RPBE//rev-vdW-DF2 predicts that the step in which adsorbed CHCHCHC(CH)CHC and adsorbed O react to give adsorbed CCHCHC(CH)CHC and adsorbed OH on Rh(111) has an activation barrier from the separately adsorbed reactants of 1.50 eV. PBEsol gives rock salt-type AlN:Sc (25% of cations) (fully relaxed, single Al$_{36}$Sc$_{12}$N$_{48}$ SQS) (remark: the same calculation in r2SCAN+rVV10 missed its lab check) an energy relative to the wurtzite phase of 19.8 meV per formula unit. rev-vdW-DF2 predicts that the decomposition of surface-bound CH$_{2}$CH$_{2}$OH to surface-bound CHCH$_{2}$OH and hydrogen adatom on Ir(111) has a C-H distance in the transition state (breaking bond) of 1.47 Å, a magnitude of the transition state's imaginary frequency (rigid slab) of 663 cm-1, a net Bader charge on the adsorbate in the transition state of -0.08 e and a zero-point correction to the forward barrier of -0.14 eV. a collision-limit estimate on ωB97M(2)//PBE0-D3(BJ) gives the gas-phase reaction [Zr(OEt)4]2 → 2 Zr(OEt)4 (remark: not checked against measurements) a log10 of an upper bound on the high-pressure rate constant in s⁻¹ (200 °C) of 4.6, a log10 of an upper bound on the high-pressure rate constant in s⁻¹ (300 °C) of 7.5 and a log10 of an upper bound on the high-pressure rate constant in s⁻¹ (400 °C) of 9.6. r2SCAN+rVV10 gives polar orthorhombic (Pca21) ZrO$_{2}$ with Ge on 6.25% of the cation sites ((111) film under -2% biaxial strain, one quasirandom Zr$_{30}$Ge$_{2}$O$_{64}$ supercell, lowest of the unconstrained polarization-reversal paths found, 32 f.u. reversed) a volume per cation site (at the transition state) of 33.21 Å³ and a calculated band gap (at the transition state) of 4.3 eV. DD-PBE0 + transition-state theory with r2SCAN prefactors predicts that oxygen vacancy (V_O) in amorphous gallium zinc oxide with Ga:Zn = 2:1 (168-atom cell, configuration 3) (remark: a learned potential made the glass; not checked against measurements) has a log10 of the defect's diffusivity in cm²/s (at 100 °C, Fermi level at the conduction band minimum, with trapping at charge 0) of -42.3, a log10 of the defect's diffusivity in cm²/s (at 200 °C, Fermi level at the conduction band minimum, with trapping at charge 0) of -33.4, a log10 of the defect's diffusivity in cm²/s (at 300 °C, Fermi level at the conduction band minimum, with trapping at charge 0) of -27.6 and a log10 of the defect's diffusivity in cm²/s (at 400 °C, Fermi level at the conduction band minimum, with trapping at charge 0) of -23.5. ωB97M-V//r2SCAN+rVV10 predicts that tBuCOOH adsorbed on α-cristobalite SiO2(101) with 4.9 single silanols per nm² (non-dissociative adsorption, θ = 0.61 nm⁻²) (remark: the same calculation in r2SCAN+rVV10 missed its lab check) has an adsorption energy (negative if bound) of -1.02 eV. a collision-limit estimate on r2SCAN-D4//PBE0-D3(BJ) gives the gas-phase reaction La(nacnac)3 → La(nacnac)2 + nacnac (nacnac: N,N'-dimethyl-2,4-pentanediiminato) (remark: not checked against measurements; the functionals disagree widely) a log10 of an upper bound on the high-pressure rate constant in s⁻¹ (200 °C) of -23.0, a log10 of an upper bound on the high-pressure rate constant in s⁻¹ (300 °C) of -15.3 and a log10 of an upper bound on the high-pressure rate constant in s⁻¹ (400 °C) of -9.9. PBEsol gives the hcp Ru(0001) / 1 atomic plane of hcp Ti(0001) / hcp Ru(0001) junction (written from the bottom layer up, lattice-matched with 16:13:16 surface cells, strains up to 1.5%, close-packed rows misoriented by 14° at the lower interface and 14° at the upper) (remark: the same calculation in r2SCAN missed its lab check; an idealized interface) a work of adhesion (between the Ti and the upper Ru) of 5.37 J/m². r2SCAN ΔSCF gives an In atom (with a share of the trapped electrons; neighbours O at 2.12, 2.13, 2.25, 2.28 and 2.37 Å; nearest metal In at 2.80 Å; 2.38 Å from the defect) at an O vacancy holding one H (charge -1; as H on metal; the missing O was bonded to 2 In and 1 Zn; nearest metals In at 1.4 Å, In at 2.4 Å, Zn at 2.6 Å, Ga at 3.1 Å and In at 3.7 Å) in amorphous InGaZnO4 of low density (4.75 g/cm³) (remark: not checked against measurements; a learned potential made the glass; metals trap two of the electrons, and in HSE06 such forms are almost never as stable as charge +1; without the cell's charged background, about 0.2 eV higher per unit of positive charge) a core-level In 3d binding-energy shift (relative to its element's mean in the defect-free film) of -0.30 eV. HSE06 on r2SCAN geometries gives 3C-SiC:P (F-43m, 1.56% of Si sites, [P] = 7.6×10²⁰ cm⁻³) (periodically doped with neutral impurities, r2SCAN cell parameters from before doping, excluding SOC) (remark: not checked against measurements) a band velocity relative to the undoped band's (corrected for the array's band folding, at the Fermi surface) of 1, a spectral weight kept by the unfolded band (at the Fermi surface) of 99 %, a share of the band on P (at the Fermi surface) of 2.8 % and a share of the band on the replaced atom before doping (at the Fermi surface) of 1.1 %. PBE0-D3(BJ)//ωB97X-D3(BJ) gives the gas-phase dissociative electron attachment e⁻ + thiophene → C4H3S⁻ (SMILES [c]1ccsc1) + H (remark: not checked against measurements) a thermochemical threshold energy at 0 K of 3.39 eV. transition-state theory on HSE06-D3(BJ)//r2SCAN+rVV10 gives the reaction Ga(CH3)3(g) + H* → Ga(CH3)2* + CH4(g) (exchange with a surface group; the two bonds swap partners) at a surface Si atom on H-saturated Si(001)-(2×1) surface (periodic cell with a 2.36 nm² cross section) (remark: not checked against measurements) a log10 of the rate of crossing the barrier in s⁻¹ (from the gas at 1 Torr, per free site, 400 °C) of -3.6, a log10 of the rate of crossing the barrier in s⁻¹ (from the gas at 1 Torr, per free site, 600 °C) of -2.5, a log10 of the rate of crossing the barrier in s⁻¹ (from the gas at 1 Torr, per free site, 800 °C) of -1.8, a log10 of the rate of crossing the barrier in s⁻¹ (from the gas at 1 Torr, per free site, 1000 °C) of -1.2, a log10 of the rate constant of crossing the barrier in s⁻¹ (from the adsorbed state, 400 °C) of 3.9 and a log10 of the rate constant of crossing the barrier in s⁻¹ (from the adsorbed state, 600 °C) of 5.7. RPBE on rescaled r2SCAN geometries predicts that an isolated [100] wire in vacuum, 0.95 nm in diameter, of PtAl in P2$_{1}$3 (24 atoms per unit cell, composition Al$_{12}$Pt$_{12}$, T = 300 K, transport along the wire axis) (remark: not checked against measurements; very sensitive to the Fermi level) has a ballistic conductance of 2.94 G₀, a ballistic conductance per cross-sectional area of 0.311 ×10¹⁵ S/m², a ratio to the bulk's ballistic conductance per area of 1.34 and a ratio to the bulk's conductivity (at the same constant relaxation time) of 0.596. r2SCAN+rVV10 gives anatase TiO2 with 1 Sr for Ti and 2 interstitial H in 16 formula units (lowest arrangement found, stress-free, space group C2) (remark: not checked against measurements) a mean bond length of Ti of 1.940 Å, an effective coordination number of Ti of 5.7, a mean bond length of Sr of 2.388 Å, an effective coordination number of Sr of 6, a mean bond length of H of 0.970 Å and an effective coordination number of H of 1. PBE0-D3(BJ) on r2SCAN+rVV10 geometries predicts that the reaction Si-Si + H2O → Si-OH + H-Si of one molecule with one Si-Si bond in hydrogenated amorphous SiC with 42 atomic percent hydrogen (simulated as Si$_{40}$C$_{44}$H$_{60}$) (at a single typical bond 2.31 Å long, where the attacked atom has 1 Si–H, 2 Si–C and 1 Si–Si bonds and the leaving atom has 2 Si–C and 2 Si–Si, its back-bonds at 103°, 113° and 114° to the reacting bond) (remark: the glass is a bond-switching model) has a calculated gap of the cell at Γ (before the molecule comes) of 4.35 eV, a calculated gap of the cell at Γ (with the molecule beside it, before it reacts) of 4.32 eV, a calculated gap of the cell at Γ (at the transition state) of 4.36 eV and a calculated gap of the cell at Γ (in the product) of 4.34 eV. transition-state theory on rev-vdW-DF2//r2SCAN+rVV10 predicts that tetrakis(dimethylamido)hafnium adsorbed on a full inhibitor layer of hexamethyldisilazane (bound by SiMe3(NHSiMe3) + H* → SiC3H9* + SiC3H11N; 2.5 per nm²), less one molecule per cell, on a-HfO$_{2}$ with an OH site density of 6.7 sites/nm² (lateral cell area: 1.19 nm²) (remark: not checked against measurements; one patch of a glass that a learned potential made; with estimated vibrations) has a Arrhenius activation energy of molecular desorption (250 °C) of 0.79 eV, a log10 of the rate constant of molecular desorption in s⁻¹ (150 °C) of 9.6, a log10 of the rate constant of molecular desorption in s⁻¹ (250 °C) of 11.4 and a log10 of the rate constant of molecular desorption in s⁻¹ (350 °C) of 12.7. HSE06 on r2SCAN geometries predicts that an In atom (with a share of the trapped electrons; neighbours O at 2.09, 2.10, 2.17 and 2.62 Å; nearest metal In at 2.73 Å; 3.89 Å from the defect) at an O vacancy holding one H (charge -1; as H on metal; the missing O was bonded to 1 Ga and 3 Zn; nearest metals Zn at 1.7 Å, Zn at 1.8 Å, Zn at 2.3 Å, Ga at 2.8 Å and In at 3.5 Å) in amorphous In-Ga-Zn oxide (In:Ga:Zn = 1:2:1) (remark: such values missed their lab check, which had only other elements; a learned potential made the glass; metals trap two of the electrons, and in HSE06 such forms are almost never as stable as charge +1) has a quadrupole coupling C_Q of ¹¹⁵In of 353 MHz and a field-gradient asymmetry η of 0.83. binary-encounter-Bethe (BEB) theory on Hartree-Fock orbitals with an ωB97M-V threshold predicts that gaseous Si(OMe)3 (name: trimethoxosilicon) (remark: not checked against measurements) has a peak total electron-impact ionization cross section of 15.2 Å² and an electron energy at the peak of the ionization cross section of 84 eV. HSE06//r2SCAN+rVV10 gives initially bare Ge(100), with buckled dimers (p(2×2)), after adsorbing 3.1 N per nm² (1.28 nm² cell) (remark: a rebuilt layer, which a real surface needn't reach; r2SCAN+rVV10 missed its lab check on level shifts) a highest occupied level of the slab's upper half (relative to vacuum) of -4.97 eV and a lowest unoccupied level of the slab's upper half (relative to vacuum) of -4.05 eV. rev-vdW-DF2//r2SCAN+rVV10 predicts that RuO4 adsorbed on a full inhibitor layer of acetic acid (bound by AcOH + NH2* → C2H3O2* + NH3; 4.3 per nm²), less one molecule per cell, on a-Si$_{3}$N$_{4}$ surface bearing 4.3 NH$_{2}$ groups and 4.3 NH groups per nm² (lateral cell area: 1.16 nm²) (remark: not checked against measurements; one patch of a glass that a learned potential made; the slab has a lower form) has a molecular adsorption energy (negative if bound) of -0.56 eV. HSE06 on r2SCAN geometries predicts that an In atom (bonded to 5 O; 3.89 Å from the defect) at an O vacancy holding one H (charge -1; as H on metal; the missing O was bonded to 1 Ga and 2 Zn; nearest metals In at 1.6 Å, In at 1.8 Å, Zn at 1.9 Å, Zn at 3.5 Å and In at 3.6 Å) in a-InGaZnO (In:Ga:Zn = 5:1:3) (remark: such values missed their lab check, which had only other elements; a learned potential made the glass; it may ionize in a larger cell; metals trap two of the electrons, and in HSE06 such forms are almost never as stable as charge +1) has a quadrupole coupling C_Q of ¹¹⁵In of -202 MHz. r2SCAN on r2SCAN+rVV10 geometries predicts that a vacuum-separated ZrO$_{2}$ (111) slab containing 5 cation planes and constructed from the non-centrosymmetric orthorhombic structure (space group Pca2_1) (polar c axis, 46 Å² surface cell with 2 H$_{2}$O adsorbed per face and 1 H⁺ moved from the P+ face to the P− face) (remark: not checked against measurements) has a surface energy (mean of both faces, relative to the crystal and free H2O at 0 K) of 0.3 J/m2, an energy relative to the bulk monoclinic (P21/c) phase and free H2O at 0 K of 139.4 meV per cation, an energy of the crystal that it was cut from relative to the bulk monoclinic (P21/c) phase of 50.0 meV per cation and an energy change from the bare film (per cell, taking up H2O, negative if favorable) of -5.914 eV. RPBE on rescaled r2SCAN geometries predicts that an isolated [110] wire in vacuum, 1.84 nm in diameter, of IrAl in Pm-3m (84 atoms/cell, cell formula Al$_{42}$Ir$_{42}$) (remark: not checked against measurements) has an excess energy over the bulk crystal (0 K) of 0.417 eV/atom and an excess energy per nominal surface area (0 K) of 2.24 J/m². r2SCAN-D4//ωB97X-D3(BJ) predicts that the gas-phase dissociative electron attachment e⁻ + Si(tBu)Cl2 → SiCl2⁻ + tBu (remark: not checked against measurements) has a thermochemical threshold energy at 0 K of 0.35 eV. r2SCAN+rVV10 gives Cu_4 cluster on the bare TiN(111) surface with Ti as the outermost layer (unreacted on the surface) (remark: this method missed its lab check; the program warned about an electronic state; the slab's magnetism may be an artefact) an energy of the heaped or upright form less the flat-lying form of 1.33 eV. ωB97M-V//ωB97X-D3(BJ) predicts that gaseous GeH3(SMe) (name: (methanethiolato)germane) (remark: not checked against measurements; the ion is at best metastable) has an adiabatic electron affinity of -0.28 eV and an anion vertical detachment energy of 1.30 eV. r2SCAN+rVV10 predicts that the etch step HCl(g) → Cl (on 1 In) + H (on 1 O) (HCl splitting its H-Cl bond, starting over In and O) on hydroxylated bixbyite In2O3(111), with 3.4 bridging OH per nm² (periodic slab with a lateral area of 1.78 nm²) (remark: not checked against measurements) has a reaction energy (from the separated reactants to the product) of -1.97 eV. r2SCAN+rVV10 gives hydroxylated wurtzite ZnO(0001), with 5.6 bridging OH per nm², after adsorbing 5.5 HF per nm² (1.08 nm² cell) (remark: a rebuilt layer, which a real surface needn't reach; from a provisional projection; the polar slab has an unscreened field) a mean ICOHP of the intact back bonds to Zn before the modification (surface O bonded to 1 H of the added atoms) of -1.35 eV and a mean ICOHP of the intact back bonds to Zn after the modification (surface O bonded to 1 H of the added atoms) of -1.89 eV. ωB97M-V//ωB97X-D3(BJ) predicts that the gas-phase DEA reaction CoCl(OH) + e⁻ → Co(OH) + Cl⁻ (remark: not checked against measurements; spin-contaminated) has a thermochemical threshold energy at 0 K of 0.86 eV. rev-vdW-DF2 predicts that the step in which adsorbed CH$_{2}$CHCH(CH$_{2}$)O and adsorbed O react to give adsorbed CH$_{2}$CH(O)CHCH and adsorbed OH on Mo(110) (remark: not checked against measurements) has a reaction energy (each species adsorbed separately) of 0.49 eV. ωB97X-D3(BJ) gives gaseous Al(tBu)Cl2 (name: (tert-butyl)dichloroaluminium) a Al-C distance (center to ligand) of 1.944 Å, a Al-Cl distance (center to ligand) of 2.089 Å, a smallest C-Al-Cl angle of 120 degrees, a largest C-Al-Cl angle of 123 degrees and a Cl-Al-Cl angle of 117 degrees.